PBEsol+DMFT at 600 K with a fixed double counting run on Cr5CoGa3 (P4/nmm) finished: magnetic ions' share of the states at the poorer edge of the gap by DMFT, taken as 0 if there is no gap or a wide band sets it = 0.00 %
DFT (r2SCAN) run on AlHfBO5 (C2/m) finished: density = 6.37 g/cm³, cohesive energy = 7.01 eV/atom
DFT (r2SCAN) run on W2RuC (P-6m2), non-spin-polarized finished: formation energy = -0.01 eV/atom
r²SCAN+rVV10 run on ZrSe2 (Fd-3m), no spin finished: density = 5.30 g/cm³, cohesive energy = 5.35 eV/atom [lab value: ZrSe2 (P-3m1): density 5.47 g/cm³, cohesive energy 5.09 eV per atom (heats of formation)]